Simulation summary

Calculations on the (112̄0) surface of rhombohedral AlCdSbSe [R3m] (film 19.5 angstroms in thickness) with PBEsol yield a surface energy per unit area of 0.46 J/m2. Calculations on the (110) surface of tetragonal ZnSr₂Ba [P4/mmm] (film 8.4 angstroms in thickness) with MACE-MPA-0 (machine-learned potential) yield a surface energy per unit area of 0.34 J/m2. With MACE-MPA-0 (machine-learned potential), we obtain for the (110) surface of tetragonal W₂VGe₃Si₃ [I4mm] (film 9.1 angstroms in thickness) a surface energy per unit area of 1.43 J/m2. With SevenNet-0 (machine-learned potential), we obtain for the (110) surface of monoclinic IrFe₂ [C2/m] (film 7.9 angstroms in thickness) a surface energy per unit area of 2.80 J/m2. Calculations on the (100) surface of tetragonal AlAg₂BO₄ [I4̄] (film 12.0 angstroms in thickness) with MACE-MPA-0 (machine-learned potential) yield a surface energy per unit area of 1.06 J/m2. With PBEsol, we obtain for the (11-20) surface of HfTaNb2C4 [R3m] (6.3 Å film) a surface energy per unit area of 3.58 J/m2. Calculations on the (010) surface of triclinic magnesium titanate [P1̄] (film 9.7 angstroms in thickness) with HSE06 yield a surface energy per unit area of 1.09 J/m2. With r²SCAN+rVV10, we obtain for the (010) surface of monoclinic Mn₂ScYCSi₂ [Cm] (film 3.7 angstroms in thickness) a surface energy per unit area of 2.05 J/m2. Calculations on the (010) surface of WTi2VC4 [C2/m] (6.0 Å film) with HSEsol (remark: doubtful: it includes the strain energy of another functional's geometry) yield a surface energy per unit area of 3.67 J/m2. With r2SCAN, we obtain for the (001) surface of scheelite-type gadolinium vanadate (film 8.5 angstroms in thickness) a surface energy per unit area of 0.83 J/m2. Calculations on the (110) surface of monoclinic hafnium oxide [C2/m] (film 8.9 angstroms in thickness) with r2SCAN yield a surface energy per unit area of 0.99 J/m2. With LDA, we obtain for the (010) surface of monoclinic Ba₂SbSnP [P2₁/m] (film 6.9 angstroms in thickness) (remark: doubtful: it includes the strain energy of another functional's geometry) a surface energy per unit area of 0.59 J/m2.